Ta9Nb2 (C2/m), (001) surface, 10.9 Å film by HSE12 -> DOS near E_F (about ±0.2 eV) 0.911 states/eV per atom
CuPtF6 (R-3), (10-10) surface, 5.8 Å film by PBEsol -> DOS near E_F (about ±0.2 eV) 0.506 states/eV per atom, degree of spin polarisation around E_F -58.50 %, largest local spin magnetic moment μ_spin 0.658 μ_B
As2SbSn4 (I-42m) by HSE06 -> DOS near E_F (about ±0.2 eV) 0.287 states/eV per atom
CGa2Ta4, thin (100)-oriented layer, about 7 Å thick (on the ordered crystal's own axes) by PBEsol -> DOS near E_F (about ±0.2 eV) 0.667 states/eV per atom
CuRh8 (I4/mmm) by r2SCAN+D3(BJ) -> DOS near E_F (about ±0.2 eV) 1.601 states/eV per atom
AlCCo2Y (Cmcm) by PBEsol -> DOS near E_F (about ±0.2 eV) 0.562 states/eV per atom, G_Hill 73.80 GPa, E_VRH 190.4 GPa, Poisson's ratio ν_H in the Hill approximation 0.290, longitudinal acoustic velocity (polycrystalline average) 6.395 km s⁻¹, polycrystalline shear wave velocity 3.477 km s⁻¹
Ni4P2Yb(001) (P42/mnm), 8.8 Å film by r2SCAN+rVV10 -> DOS near E_F (about ±0.2 eV) 1.096 states/eV per atom
Zr2CuGe4 (Cmcm), (001) surface, 9.4 Å film by PBEsol -> DOS near E_F (about ±0.2 eV) 0.498 states/eV per atom
IrSnSe4 (C2/m), sheet, 4 layers by v2-sregTM -> DOS near E_F (about ±0.2 eV) 0.599 states/eV per atom
MoNb2Ni(110) (P4/mmm), 4.5 Å film by r2SCAN -> DOS near E_F (about ±0.2 eV) 0.737 states/eV per atom
La2Pd6B (P-3m1), (0001) surface, 21.2 Å film by HSE06 -> DOS near E_F (about ±0.2 eV) 0.285 states/eV per atom
FeNi3(100) (P4/nmm), 4.9 Å film by r2SCAN+rVV10 -> DOS near E_F (about ±0.2 eV) 0.838 states/eV per atom, degree of spin polarisation around E_F -61.09 %, largest local spin magnetic moment μ_spin 3.087 μ_B
CoRh(100) (I41/amd), 3.6 Å film by HSE06 -> DOS near E_F (about ±0.2 eV) 0.477 states/eV per atom, degree of spin polarisation around E_F -41.30 %, largest local spin magnetic moment μ_spin 2.208 μ_B
AlMo6Ti2(100) (C2/m), 12.1 Å film by v2-sregTM -> DOS near E_F (about ±0.2 eV) 0.978 states/eV per atom
L21 AlCo2Nb(110), 4.2 Å film by HSE12s -> DOS near E_F (about ±0.2 eV) 0.271 states/eV per atom, degree of spin polarisation around E_F -43.93 %, largest local spin magnetic moment μ_spin 1.782 μ_B
PdAu2Al6 (Immm), (100) surface, 6.3 Å film by HSE06 (remark: doubtful) -> DOS near E_F (about ±0.2 eV) 0.255 states/eV per atom
BPd6Zn2, thin (111)-oriented layer, about 9 Å thick (on the ordered crystal's own axes) by v2-sregTM (remark: doubtful) -> DOS near E_F (about ±0.2 eV) 0.257 states/eV per atom
Pt8Sn (I4/mmm) by mBEEF -> DOS near E_F (about ±0.2 eV) 0.959 states/eV per atom
GaAl2C (P63/mmc) by PBEsol -> DOS near E_F (about ±0.2 eV) 0.213 states/eV per atom
CoHfNiZr(110) (Amm2), 7.6 Å film by mBEEF -> DOS near E_F (about ±0.2 eV) 0.846 states/eV per atom
BaSn2Zn (Cmcm) by HSE06 -> DOS near E_F (about ±0.2 eV) 0.244 states/eV per atom
BaGa2Pt(11-20) (R-3m), 4.3 Å film by HISS+SOC -> DOS near E_F (about ±0.2 eV) 0.463 states/eV per atom
InSSeZr(11-20) (R3m), 7.2 Å film by PBEsol -> DOS near E_F (about ±0.2 eV) 0.435 states/eV per atom
CuSn2(100) (Pnma), 5.3 Å film by PBEsol (remark: doubtful) -> DOS near E_F (about ±0.2 eV) 0.493 states/eV per atom
CaGa2La2Ni4(001) (C2/m), 8.0 Å film by r2SCAN -> DOS near E_F (about ±0.2 eV) 0.587 states/eV per atom
LaNiSi2, thin (11-20)-oriented layer, about 8 Å thick (on the ordered crystal's own axes) by HISS -> DOS near E_F (about ±0.2 eV) 0.235 states/eV per atom
RuIr5 (P4/mmm), (110) surface, 5.7 Å film by PBEsol (remark: doubtful) -> DOS near E_F (about ±0.2 eV) 1.256 states/eV per atom
Al3Pd2PtZr3(10-10) (P-62m), 11.9 Å film by WC -> DOS near E_F (about ±0.2 eV) 0.733 states/eV per atom
Pd5AgSn3 (P63/mcm), (10-10) surface, 13.7 Å film by PBEsol (remark: doubtful) -> DOS near E_F (about ±0.2 eV) 0.398 states/eV per atom
AgAl2Mn(110) (P4/mmm), 9.8 Å film by r2SCAN (remark: doubtful) -> DOS near E_F (about ±0.2 eV) 0.430 states/eV per atom, degree of spin polarisation around E_F -15.37 %
Ge4PdPt2(11-20) (R-3m), 4.0 Å film by r2SCAN+SOC -> DOS near E_F (about ±0.2 eV) 0.573 states/eV per atom
Ag2CuSnTe4 (I-42m), (100) surface, 15.3 Å film by r2SCAN -> DOS near E_F (about ±0.2 eV) 0.429 states/eV per atom